DFT results

SF4 adsorbed on fluorinated α-Al2O3(0001), with 15.3 bridging F per nm², coverage 0.73 per nm², intact / r2SCAN+rVV10 / d_min(S_ads···F_surf), nonbonded 2.91 Å / largest S-F bond length change upon adsorption 0.009 Å